DFT results

Mg3HfAu4 [P4/mmm]
functional: BLYP
calculated band gap: 0.00 eV

C26H10N4 [P-1, No. 2]
functional: r2SCAN50
remark: doubtful: the k-mesh, or the interpolation on it, may be too coarse
calculated band gap: 2.58 eV

tungsten tetraboride [Immm, No. 71], sheared by +1.12% between the [100] and [010] axes
functional: r2SCAN meta-GGA
calculated band gap: 0.00 eV

CoRhMnHf [F-43m, No. 216]
functional: revTPSS
calculated band gap: 0.00 eV

Zn3NaKO4 [Cm, No. 8], +1.5% biaxial strain parallel to (001)
functional: HSE06 hybrid DFT
calculated band gap: 2.86 eV

SnTa2S4Se2 [P3m1, No. 156]
functional: HSEsol
calculated band gap: 0.00 eV

InAl5SbAs5 [P3m1], at 4 GPa
functional: LAK
calculated band gap: 1.30 eV

NiCuSn [Imma], at 4.5 GPa
functional: r2SCAN+rVV10+SOC
calculated band gap: 0.00 eV

Ti4S6TeSe [P1]
functional: rev-vdW-DF2
remark: doubtful: the gap is so narrow that the bands may be crossed or inverted
calculated band gap: 0.03 eV

Mg3Hg2SeTe4 [R3m], -2% biaxial strain in the (0001) plane
functional: HSE06 hybrid DFT
calculated band gap: 1.19 eV

Ag5SbO4Se [P4/nmm]
functional: mBEEF
calculated band gap: 0.34 eV

HfWN2 [P-6]
functional: HSE06 hybrid DFT
calculated band gap: 0.00 eV